First-principles data

## 4H-silicon carbide, Ge at the C position, 4H polytype, C(h) site, q = 0, defect concentration 1×10²⁰ cm⁻³
HSE06 (partly with r²SCAN force constants) + T-matrix and Boltzmann transport results
remark: the same calculation in r2SCAN missed its lab check
average inverse relaxation time for phonon-defect scattering at 2 THz: 0.54 ns⁻¹
average inverse relaxation time for phonon-defect scattering at 3 THz: 4.2 ns⁻¹
average inverse relaxation time for phonon-defect scattering at 4 THz: 32 ns⁻¹
average inverse relaxation time for phonon-defect scattering at 6 THz: 240 ns⁻¹
average inverse relaxation time for phonon-defect scattering at 8 THz: 100 ns⁻¹
average inverse relaxation time for phonon-defect scattering at 12 THz: 95 ns⁻¹

## aluminum nitride, Ce at the Al position, charge +1, defect conc. 1E20 cm-3, w/o free-carrier scattering
r²SCAN + T-matrix and Boltzmann transport results
remark: this method missed its lab check on dopants that give free carriers; the defect's scattering is probably a little low
average inverse relaxation time for phonon-defect scattering at 2 THz: 25 ns⁻¹
average inverse relaxation time for phonon-defect scattering at 3 THz: 560 ns⁻¹
average inverse relaxation time for phonon-defect scattering at 4 THz: 97 ns⁻¹
average inverse relaxation time for phonon-defect scattering at 6 THz: 76 ns⁻¹
average inverse relaxation time for phonon-defect scattering at 8 THz: 110 ns⁻¹
average inverse relaxation time for phonon-defect scattering at 12 THz: 94 ns⁻¹